First-principles data

| Crystal | Symmetry | Case | Functional | Remark | Substitution energy E_sub [eV] |
|---|---|---|---|---|---|
| orthorhombic WP | - | B(P) center, sublattice concentration 1/16 | PBEsol | - | 1.12 |
| SrBiAs | C2/c, #15 | K(Sr) center, sublattice concentration 1/10 | r2SCAN | - | 1.58 |
| monoclinic Cu2SiS3 | Cc | B substituting for Si, 1 in 6 | PET-MAD-S 1.6 (machine-learned potential) | - | 0.60 |
| K2SiP2 | Ibam | Al substituting for Si, 1 in 6 | revTPSS | doubtful: it includes the strain energy of another functional's geometry | 0.30 |
| WGe2 | I4/mmm, #139 | Ru(W) center, sublattice concentration 1/9 | revTPSS | doubtful: it includes the strain energy of another functional's geometry | -0.01 |
| Sc2Nb3Ge3 | Amm2, #38 | Sb(Ge) center (site 2 of 4), sublattice concentration 1/12 | MACE-MPA-0 (machine-learned potential) | - | 0.62 |
| TiTaWMo | F-43m, #216 | Re(Mo) center, sublattice concentration 1/8 | PBEsol | - | -0.65 |
| IrNi3Si4 | R3, #146 | Co(Ni) center, sublattice concentration 1/12 | N12 | doubtful: it includes the strain energy of another functional's geometry | -0.50 |